Simulation summary

GaF<sub>3</sub> (01-12) facet at its site of sixfold coordination, top Ga atom (originally bonded to 6 F) carrying 2 Cl (the surface has 2 F fewer), 2.01 nm² supercell / r2SCAN+rVV10 (remark: a state may be metastable) / Bader charge of the Ga atom 2.05 e / total Bader charge of the ligands -1.06 e / outward displacement of the Ga atom -0.05 Å / length of the Ga atom's shortest bond to the surface 1.89 Å / number of the Ga atom's remaining bonds to the surface 4
an isolated pair of neutral O and I atoms, lowest electronic state found, relative to the separate atoms / scalar-relativistic CCSD(T) (remark: not checked against measurements) / interaction energy (1.1 Å apart) 41.48 eV / interaction energy (1.2 Å apart) 23.00 eV / interaction energy (1.3 Å apart) 11.77 eV / interaction energy (1.4 Å apart) 5.100 eV / interaction energy (1.5 Å apart) 1.256 eV / interaction energy (1.6 Å apart) -0.850 eV
AlN (P6<sub>3</sub>mc), ordered alloy formed by replacing 1 out of every 8 N atoms with Si, wurtzite, charge-neutral Al<sub>8</sub>N<sub>7</sub>Si supercell, space group P3m1, (10-10)[-12-10] shear, other stress components relaxed / r2SCAN / true shear stress (at 21% shear strain) 11.8 GPa / true shear stress (at 24.5% shear strain) 12.7 GPa / true shear stress (at 26.6% shear strain) 12.9 GPa / true shear stress (at 27.4% shear strain) 12.9 GPa / true shear stress (at 28% shear strain) 12.9 GPa / true shear stress (at 28.9% shear strain) 12.6 GPa
F-terminated Si(100)-(2×1), one F per dimer atom, etch step (*Si)2(*SiF)SiF → the surface without it + SiF2(g) (SiF2 leaving, with its neighbour's F), 1.18 nm² supercell / r2SCAN+rVV10 (remark: this method missed its lab check on barriers; for the first to leave a perfect terrace; other bonds change too; the products lie above the transition state; the saddle covers only part of the step) / overall barrier (largest rise from any state to a later one, desorption included) 4.92 eV